Simulation summary

Ti4Rh3 (space group No. 148) by HISS => density of states within about 0.4 eV of the Fermi level 0.665 states/eV per atom
CaRh3O4 (space group No. 223), neutral V_Rh defect, 32-atom cell by DFT-LDA (remark: doubtful: the average over energy may be far from the value at the Fermi level itself, and can even change the other way) => density of states within about 0.4 eV of the Fermi level 0.841 states/eV per atom
Ba3Sr2Al5Sn (space group P-6m2), neutral Sr vacancy, 33-atom cell by DFT (r2SCAN) => density of states within about 0.4 eV of the Fermi level 0.450 states/eV per atom
Ba4MgCd3 (space group Im-3m) by DFT (r2SCAN) => density of states within about 0.4 eV of the Fermi level 0.848 states/eV per atom, shear modulus (Hill average) 13.05 GPa, Young's modulus (Hill average) 32.29 GPa, highest zone-centre vibration of the computed cell 148.3 cm⁻¹, energy of mixing from BaMg and BaCd in the Pmma structure 6.323 meV/atom, Poisson's ratio (Hill average) 0.237
PdRh2S4 (space group No. 141), neutral Rh_S defect, 28-atom cell by hybrid DFT (HSE06) (remark: doubtful: the average over energy may be far from the value at the Fermi level itself, and can even change the other way) => density of states within about 0.4 eV of the Fermi level 0.458 states/eV per atom
B2 CoAl (space group Pm-3m) by DFT (r2SCAN) => density of states within about 0.4 eV of the Fermi level 0.447 states/eV per atom
δ-Al3Ni2 (space group No. 164), Bi_Ni defect, 1 in 12 by hybrid DFT (HSE06) => density of states within about 0.4 eV of the Fermi level 0.168 states/eV per atom
Ba2In7Al (space group No. 115) by r2SCAN+SOC => density of states within about 0.4 eV of the Fermi level 0.271 states/eV per atom
AgGa6Sn (space group No. 123) by DFT (r2SCAN) => density of states within about 0.4 eV of the Fermi level 0.373 states/eV per atom
Cu3Sn (space group No. 194), Y_Sn defect, 1 in 6 by mBEEF => density of states within about 0.4 eV of the Fermi level 0.285 states/eV per atom
In8N5As3 (space group No. 156), neutral V_In defect (site 4 of 8), 48-atom cell by v2-sregTM => density of states within about 0.4 eV of the Fermi level 0.135 states/eV per atom
Ta2WVS8 (space group No. 25) by vdW-DF-cx => density of states within about 0.4 eV of the Fermi level 0.476 states/eV per atom, spin polarisation near the Fermi level -7.45 %, largest spin moment on one atom 0.893 μB
LaY5Al4 (space group No. 123), neutral V_Y defect (site 3 of 3), 40-atom cell by r2SCAN+SOC => density of states within about 0.4 eV of the Fermi level 0.685 states/eV per atom
Ir7Zn (space group No. 225), neutral C_i defect, 32-atom cell by optB86b-vdW (remark: doubtful) => density of states within about 0.4 eV of the Fermi level 0.776 states/eV per atom
LaTiO3 (lanthanum titanium trioxide) (space group No. 167), Cl_O defect, 1 in 18 by hybrid DFT (HSE06) => density of states within about 0.4 eV of the Fermi level 0.211 states/eV per atom
Zr4PtSi (space group No. 124) by hybrid DFT (HSE06) => density of states within about 0.4 eV of the Fermi level 0.743 states/eV per atom